Simulation summary

PBE0-D3(BJ) on r²SCAN+rVV10 geometries predicts that the reaction Si-O + NH3 → Si-NH2 + H-O of one molecule with one Si-O bond in a-SiO₂ (typical-bond average, N = 3) (remark: barely checked against measurements; a learned potential made the glass; probably about 0.2 eV too low, to judge by coupled cluster on molecules) has a TS energy (relative to the isolated molecule and bare glass) of 1.76 eV.